At the rev-vdW-DF2 with spin-orbit coupling level, a stack of α-In2Se3 (fourfold side down), α-In2Se3 (fourfold side up) and α-In2Se3 (fourfold side down) (bottom to top) in AbBcA CbAaC BcCaB stacking (site order: bottom to top, uppercase = anion) (remark: not checked against measurements) shows a mean on-site electrostatic potential of layer 2 with respect to that of layer 1 (layers labeled from the bottom) of -28.4 mV and a mean on-site electrostatic potential of layer 3 with respect to that of layer 2 (layers labeled from the bottom) of -6.2 mV.
According to r²SCAN-D4//ωB97X-D3(BJ), the electron-induced cleavage of a free CF₃CH₂CH₃ molecule into neutral CF₃CH₂, the CH₃⁺ fragment ion and 2 outgoing electrons (parent molecule: 1,1,1-trifluoropropane) has a 0 K thermochemical limit for the reaction of 13.75 eV.
At the HSE06 on r²SCAN geometries level, a Ga atom (neighbours O at 1.84, 1.85, 1.85 and 1.90 Å; nearest metal Ga at 3.05 Å; 4.12 Å from the defect) at an O vacancy (charge +1; the missing O was bonded to 1 In, 1 Ga and 2 Zn; nearest metals Ga at 1.6 Å, Zn at 2.1 Å, In at 2.3 Å, Zn at 2.7 Å and Ga at 3.4 Å) in amorphous InGaZnO4 (cooled at 270 K/ps) (remark: a learned potential made the glass; the structure isn't a minimum in HSE06; this form is never the stable one in HSE06) shows a s-channel spin population in the atom's projector augmented-wave sphere of 0.003 electrons, an atomic p spin population (PAW sphere) of 0.006 electrons and a d-projected spin population within the atomic PAW sphere of 0.001 electrons.
According to r2SCAN meta-GGA, the bcc Mo(110) / CrB-type HfAl(001) junction (bottom-up, matched 12:5 in-plane cells, ≤ 2.6% lattice strain, aligned close-packed directions) (remark: an idealized interface) has a Mo–HfAl interlayer spacing (Mo bottom, HfAl top) of 2.28 Å, a shortest Mo-Al distance between the lower Mo and the upper HfAl of 2.54 Å and a shortest Mo-Hf distance between the lower Mo and the upper HfAl of 2.80 Å.
At the scalar-relativistic r²SCAN level, a neutral Mo atom interacting with a neutral Bi atom in vacuum (lowest state found, V(r)/(Z_1Z_2e²/4πε_0r)) (remark: not checked against measurements) shows a φ(r = 0.4 Å) of 0.0632, a φ(r = 0.45 Å) of 0.0497, a φ(r = 0.5 Å) of 0.0397, a φ(r = 0.6 Å) of 0.0265, a φ(r = 0.7 Å) of 0.0181 and a φ(r = 0.8 Å) of 0.0123.
According to HSE06 hybrid DFT, Ti adatom on freestanding monolayer 1T-SnSe₂ has a lowest-energy charge state for a mid-gap Fermi level of 1 e, an upper end of the range of stable charges of 2 e and a lowest accessible stable charge state q of 0.00 e.
According to ωB97M-V//PBE0-D3(BJ), the gas-phase reaction AlMeCl2(AsH3) → AlMeCl2 + AsH3 (remark: this method missed its lab check) has a BDE_298 of 44.2 kJ/mol, a ΔG (298 K, 1 bar) of 4 kJ/mol, a ΔG (500 K, 1 bar) of -25 kJ/mol and a ΔG (700 K, 1 bar) of -53 kJ/mol.
According to r²SCAN+rVV10, the reaction benzotriazole → C6H4N3* + H* (by N-H scission, with the H going to the surface's N) on clean TiN(100) (1.16 nm² supercell) has a dTS(H–N) of the bond formed in the reaction of 1.37 Å, a dTS(N–H) of the bond cleaved in the reaction of 1.27 Å and a TS imaginary frequency (lower bound) of 1450 1/cm.
According to ωB97X-D3(BJ), the product complex of the gas-phase ligand exchange AlCl3 + AlH3 → AlHCl2 + AlH2Cl (singlet) has a d(Al–Cl) for the bond formed by the reaction of 2.30 Å and an aluminum-chlorine bond order from Mayer analysis for the bond that the reaction forms of 0.64.
According to r²SCAN+rVV10, pseudomorphic Os on bare TiN(111), ending in Ti (1 monolayer) (remark: the slab's magnetism may be an artefact) has a work function Φ of 4.50 eV, a min. distance, first deposited layer to substrate titanium atoms of 2.53 Å, an average Bader charge of the first-layer atoms of -0.79 e, an abs(μ_spin) per atom (Hirshfeld, top layer) of 0.00 μB and a top-layer εd relative to EF of -0.97 eV.
According to HSE06 hybrid DFT, B_Ge–V_Ge in diamond-cubic Ge (S = 1/2 center of roughly Cs symmetry in charge state 0, lattice constants from experiment) (remark: sensitive to the k-mesh) has a net unpaired spin on all boron atoms combined of 0.00 electrons and a net unpaired spin on all germanium atoms combined of 1.00 electrons.
At the HSE06 hybrid DFT level, interstitial H in B-Ta2O5 in C2/c (remark: a lower state may be missing; a charge may not be stable; the host's gap is unsure; not checked against measurements) shows a (0/+) donor level above the valence band of 4.45 eV, a (0/+) donor level below the conduction band of 0.31 eV, a (-/0) acceptor level above the valence band of 4.45 eV and a (-/0) acceptor level below the conduction band of 0.31 eV.
According to ωB97M-V/SMD//B3LYP-D4, the first transition state in the aqueous cleavage of the Hf-N bond of Hf(OH)3-NHHf(OH)3 (a cluster model of the oxidised surface of a nitride of Hf) by H2O2 (keeping its O-O bond) (3 further explicit waters, etchant at 1 mol/L, a path on which the metal first binds the new group; at this point: Hf-O forms and H transfer) has a Wiberg bond index (WBI) for the Hf-N bond to the departing group of 0.51, an IAO atomic charge at the Hf centre of 1.80 e, an IAO atomic charge on the departing N atom of -0.98 e and a forming-bond Hf–O Wiberg index of 0.06.
At the ωB97M-V//ωB97X-D3(BJ) level, loss of neutral NH₃ from HfCl₃(NH₃)⁻ to form HfCl₃⁻ in the gas phase (remark: not checked against measurements) shows a ΔE_diss(0 K) of 0.63 eV.
At the r²SCAN ΔSCF on r²SCAN+rVV10 geometries level, an O atom (in H2O; bonded to 2 H, and to Ir of the surface; donating an H bond to O) of reacted H2O2 (split into H2O (on Ir) and O (on Ir)) on clean Ir(111) surface (surface coverage 0.98 nm⁻²) (remark: not checked against measurements; other products may be lower) shows an O 1s binding energy shift vs. O bound to H and O in gaseous H₂O₂, after adding the work function of the adsorbate-free surface of -2.09 eV, an initial-state part of the O 1s shift (relative to O bonded to H and O in gaseous H2O2, after adding the adsorbate-free surface's work function) of 1.14 eV and a final-state (screening) part of the O 1s shift (relative to O bonded to H and O in gaseous H2O2, after adding the adsorbate-free surface's work function) of -3.23 eV.
According to r²SCAN+rVV10//rev-vdW-DF2, cleavage of chlorine from surface-bound AlHCl₂, with AlHCl and Cl both staying adsorbed, on Al₃Ta(110) terminated by aluminum (remark: this method puts whole depositions too far uphill) has a reaction energy with each species adsorbed separately of 0.65 eV.